Computed values

Within RPBE-D3//r²SCAN+rVV10, atomic H adsorbed on fluorinated monoclinic ZrO2(001), with 7.5 bridging F per nm² (adsorbate density 0.93 nm^-2) (remark: not checked against measurements) is found to have an adsorption energy (negative if bound) of -1.07 eV and an Ead referenced to 0.5 H2 of 1.22 eV. C2H4 adsorbed on Al-terminated θ-CuAl2(001) precovered with 10.9 O per nm² (1.46 nm² cell) was studied in r²SCAN+rVV10//rev-vdW-DF2 (remark: the same calculation in rev-vdW-DF2 missed its lab check on clean surfaces; the surface itself rearranges; the layer rearranges into a higher form than its reference, and a lower one may exist; the layer has a lower arrangement that the search missed; may include a further rebuilding of the surface), where its adsorption energy E_ads (negative = bound) equals -1.41 eV and its change in adsorption energy relative to the clean surface (positive = weaker binding) equals 0.02 eV. CO/a-Si3N4 (4.3 NH2 nm⁻², 4.3 NH nm⁻²) (undissociated, 0.86 molecules/nm²) was studied in ωB97M-V//r²SCAN+rVV10 (remark: not checked against measurements; one small patch, and a learned potential made the glass; the surface is metastable, as it has a lower form; at best metastable, as a reacted form is lower in r2SCAN+rVV10), where its adsorption energy (negative if bound) equals -0.25 eV. Within RPBE-D3//r²SCAN+rVV10, NH2/Si0.5Ge0.5(100) with OH bonded to the dimer Si and H bonded to the dimer Ge, alternating from side to side along the row (undissociated, 0.82 molecules/nm²) (remark: not checked against measurements; one random arrangement of the alloy; at best metastable, as a reacted form is lower in r2SCAN+rVV10; a bond of the surface opens) is found to have an adsorption energy (negative if bound) of -2.03 eV. PH3 adsorbed on Ge(100)-(2×1), with one H on each dimer atom (coverage 0.78 per nm², intact) was studied in r²SCAN+rVV10 (remark: not checked against measurements), where its adsorption energy (negative if bound) equals -0.23 eV. adsorbed AlHI2 on Al-terminated Al3Ti(110) was studied in r²SCAN+rVV10//rev-vdW-DF2 (remark: the same calculation in rev-vdW-DF2 missed its lab check), where its adsorption energy E_ads (negative = bound) equals -2.49 eV and its reaction energy of formation from solid aluminum, gaseous HI and gaseous H2 equals -3.94 eV. Within HSE06-D3//r²SCAN+rVV10, SiMe3(OEt) adsorbed on hydroxylated α-Al2O3(0001), with 15.3 bridging OH per nm² (undissociated, 0.73 molecules/nm²) (remark: not checked against measurements) is found to have an adsorption energy (negative if bound) of -0.91 eV. Co(EtCp)2 adsorbed on Co(0001) was studied in RPBE//rev-vdW-DF2 (remark: the same calculation in rev-vdW-DF2 missed its lab check), where its adsorption energy E_ads (negative = bound) equals 0.29 eV and its reaction energy of formation from solid cobalt, gaseous CH4 and gaseous H2 equals 16.85 eV. Within r²SCAN+rVV10//rev-vdW-DF2, the SiH2I2 adsorbate on a tetragonal MoSi2(112) slab with Si termination and a pre-existing Si adlayer of 16.9 atoms/nm² (periodic surface cell of 1.24 square nanometres) (remark: the same calculation in rev-vdW-DF2 missed its lab check on clean surfaces; the surface itself rearranges; the layer rearranges into a lower form than its reference; the layer has a lower arrangement that the search missed) is found to have an adsorption energy E_ads (negative = bound) of -0.66 eV and a change in adsorption energy relative to the clean surface (positive = weaker binding) of -0.01 eV. Within RPBE//rev-vdW-DF2, surface-bound Al(N(CH3)2)F2 on CoAl (110), Al/Co-terminated (remark: the same calculation in rev-vdW-DF2 missed its lab check) is found to have an adsorption energy E_ads (negative = bound) of -1.11 eV and a ΔEf (vs. Al(s), CH4(g), NH3(g), HF(g), H2(g)) of -1.50 eV. AsH3 adsorbed on fluorinated β-Ga2O3(010), with 2.9 terminal F and 8.7 bridging F per nm² (coverage 0.73 per nm², intact) was studied in r²SCAN+rVV10 (remark: not checked against measurements; the surface is metastable, as it has a lower form; a bond of the surface opens), where its adsorption energy (negative if bound) equals -1.22 eV. Within optB88-vdW//rev-vdW-DF2, MoO2I2 on Mo(110) with 10.7 preadsorbed O atoms per nm² (periodic surface cell of 1.12 square nanometres) (remark: the same calculation in rev-vdW-DF2 missed its lab check on clean surfaces; the layer rearranges into a higher form than its reference, and a lower one may exist; it may split as it lands; the layer has a lower arrangement that the search missed) is found to have an adsorption energy E_ads (negative = bound) of -3.25 eV and a change in adsorption energy relative to the clean surface (positive = weaker binding) of 2.90 eV. NH adsorbed on amorphous HfO2 with 6.7 OH per nm² (coverage 0.84 per nm², intact) was studied in r²SCAN+rVV10 (remark: not checked against measurements; one small patch, and a learned potential made the glass; a bond of the surface opens), where its adsorption energy (negative if bound) equals -2.16 eV. Within ωB97M-V//r²SCAN+rVV10, N2O adsorbed on fluorinated wurtzite ZnO(10-10), with 11.9 F per nm² (coverage 0.75 per nm², intact) (remark: not checked against measurements; the surface is metastable, as it has a lower form) is found to have an adsorption energy (negative if bound) of -0.38 eV. SiPh(OMe)3 adsorbed on amorphous SiO2 with 2.1 OSiMe3 and 2.1 OH per nm² (coverage 0.69 per nm², intact) was studied in ωB97M-V//r²SCAN+rVV10 (remark: not checked against measurements; distant slab atoms move, so it may depend on the cell's size; one small patch, and a learned potential made the glass; the surface is metastable, as it has a lower form), where its adsorption energy (negative if bound) equals -1.06 eV. Within RPBE-D3//r²SCAN+rVV10, CH4 adsorbate on 4H-SiC(0001) with a complete Si–H termination layer (undissociated, 1.02 molecules/nm²) (remark: not checked against measurements) is found to have an adsorption energy (negative if bound) of -0.11 eV. NH3 adsorbed on fluorinated rutile GeO2(110), with 5.6 terminal F and 5.6 bridging F per nm² (coverage 0.93 per nm², intact) was studied in RPBE-D3//r²SCAN+rVV10 (remark: not checked against measurements; depends on the slab's thickness), where its adsorption energy (negative if bound) equals -0.33 eV. AlMe2Cl-adsorbed Si(111) slab with one H atom on each top Si atom (undissociated, 0.87 molecules/nm²) was studied in CCSD(T)-corrected RPA+rSE//r²SCAN+rVV10 (remark: not checked against measurements; counts from the monomer, though the vapour can be largely dimers), where its adsorption energy (negative if bound) equals -0.42 eV. Hf(NMe2)4 adsorbed on bare CoSi2(111), ending in a Si-Co-Si trilayer (undissociated, 0.91 molecules/nm²) was studied in r²SCAN+rVV10 (remark: not checked against measurements), where its adsorption energy (negative if bound) equals -3.88 eV. (N,N'-diisopropylacetamidinato)copper dimer adsorbed on bare Cu(111) (undissociated, 0.67 molecules/nm²) was studied in vdW-DF2 (remark: the same calculation in r2SCAN+rVV10 missed its lab check), where its adsorption energy (negative if bound) equals -1.25 eV. H2O2 on the bare MgO(100) surface (undissociated, 0.71 molecules/nm²) was studied in rev-vdW-DF2//r²SCAN+rVV10, where its adsorption energy (negative if bound) equals -0.89 eV. Within RPBE//rev-vdW-DF2, CH2CHCHCH2 adsorbed on C54-TiSi2(111) with Si termination (remark: the same calculation in rev-vdW-DF2 missed its lab check) is found to have an adsorption energy E_ads (negative = bound) of -0.40 eV and a formation energy with CH4(g) and H2(g) as reference states of 4.66 eV. Within HSE06-D3//r²SCAN+rVV10, atomic H adsorbed on fluorinated hexagonal La2O3(0001), with 15.0 F per nm² (adsorbate density 0.83 nm^-2) (remark: not checked against measurements; one of several forms of this termination; the surface is metastable, as it has a lower form) is found to have an adsorption energy (negative if bound) of -0.76 eV and an Ead referenced to 0.5 H2 of 1.51 eV. Within vdW-DF2, AsH3 adsorbed on W(110)-(2×1)-O with 0.5 ML O in threefold hollows (undissociated, 0.88 molecules/nm²) (remark: not checked against measurements; at best metastable, as a reacted form is lower in r2SCAN+rVV10) is found to have an adsorption energy (negative if bound) of -0.41 eV. Within rev-vdW-DF2, MeCpH adsorbed on Sc/Si-terminated ScSi(010) (axes c < a < b) (MeCpH: 1-methylcyclopentadiene) (remark: this method missed its lab check) is found to have an adsorption energy E_ads (negative = bound) of -1.50 eV and a formation energy with CH4(g) and H2(g) as reference states of 4.98 eV. SiHCl3/graphene (freestanding) (undissociated, 0.77 molecules/nm²) was studied in r²SCAN+rVV10 in VASP (remark: not checked against measurements), where its adsorption energy (negative if bound) equals -0.38 eV. MoO2Cl2/α-MoO3(010) (clean surface) (undissociated, 0.77 molecules/nm²) was studied in HSE06-D3//r²SCAN+rVV10 (remark: not checked against measurements), where its adsorption energy (negative if bound) equals -0.57 eV. Ru(chd)(CO)3 adsorbed on Al-terminated RuAl(100) precovered with 14.9 Al per nm² (1.61 nm² cell, chd: 1,3-cyclohexadiene) was studied in rev-vdW-DF2 (remark: this method missed its lab check on clean surfaces; the surface itself rearranges; the layer is metastable), where its adsorption energy E_ads (negative = bound) equals -1.03 eV. Within RPBE//rev-vdW-DF2, adsorbed MoOI4 on Si-terminated Mo5Si3(110) (remark: the same calculation in rev-vdW-DF2 missed its lab check; some starts fell apart, so it may be short-lived) is found to have an adsorption energy E_ads (negative = bound) of -2.35 eV and a formation energy (reference phases: Mo(s), HI(g), H2O(g), H2(g)) of -3.25 eV. SiBr4 adsorbed on Si-terminated ZrSi2(021) (axes c < a < b) was studied in RPBE//rev-vdW-DF2 (remark: the same calculation in rev-vdW-DF2 missed its lab check), where its adsorption energy E_ads (negative = bound) equals 0.37 eV and its formation energy w.r.t. HBr(g) + SiH4(g) + H2(g) equals -2.27 eV. Within HSE06-D3//r²SCAN+rVV10, atomic O adsorbed on fluorinated bixbyite In2O3(111), with 3.4 bridging F per nm² (adsorbate density 0.56 nm^-2) (remark: not checked against measurements; a bond of the surface opens) is found to have an adsorption energy (negative if bound) of -1.91 eV and an Ead referenced to 0.5 O2 of 0.80 eV. SiH4 adsorbed on bare Au(111) (coverage 0.86 per nm², intact) was studied in vdW-DF2 (remark: the same calculation in r2SCAN+rVV10 missed its lab check; the real surface's reconstruction is left out), where its adsorption energy (negative if bound) equals -0.21 eV.